formula & case & theory & remark & ε(0/-1) − E_VBM at +2% (001) biaxial strain, lowest-energy orientation [eV] \\
\hline
germanium (Ge) & (S_Ge–Al_Ge) defect complex, lowest-energy configuration for each charge state & HSE06 & a charge isn't stable at this strain & 0.455 \\